Simulation summary

Crystal, Symmetry, Case, Method, Remark, Work function Φ [eV]
BaThSb₂ (barium thorium antimonide), R3̄m, "(112̄0) surface plane, 6.9 Å thin film", GGA-PBEsol, -, 3.5
Sc₃PdO (scandium palladium oxide), -, "(100)-oriented film, ≈9-Å-thick layer with the outermost Sc substituted by In, indices in the ordered crystal's lattice basis", HSE06 hybrid DFT, -, 3.9
TiAl₃N₄ (titanium aluminum nitride), I4/mmm, "(100) surface plane, 8.2 Å thin film", optB88-vdW, -, 2.5
AuCoO₂ (gold cobalt oxide), R3̄m, "(112̄0) surface plane, 4.3 Å thin film", r2SCAN+rVV10, -, 5.0
NbMo2Se4Te2, Cm, "sheet, 1 layer", N12, -, 4.8
Ca-Zn compound Ca₂Zn₃, Immm, "(100) surface plane, 8.8 Å thin film", HSEsol, -, 3.1
Ag-Al compound Ag₅Al₃, -, "(100)-oriented film, approximately 9 Å in thickness, {103}-oriented in the parent tetragonal frame, gold in place of the outermost silver", DFT-LDA, -, 4.7
Mg-Pd-In compound Mg₃Pd₂In, P4/mmm, "(110) surface plane, 4.4 Å thin film", r2SCAN+SOC, -, 4.0
Ba-Ga-Al compound BaGa₃Al, -, "(100)-oriented film, roughly 11 Å in thickness, outermost Al sites occupied by In", r2SCAN meta-GGA, -, 3.6
LiUN₂ (lithium uranium nitride), I4₁/amd, "(001) surface plane, 16.5 Å thin film", GGA-PBEsol, -, 1.8
In-Au-Cu-Bi compound InAuCuBi, P3m1, "(112̄0) surface plane, 4.3 Å thin film", HSE06 hybrid DFT, -, 4.5
WSnS2Te2, Cm, "sheet, 2 layers", rVV10, doubtful, 5.4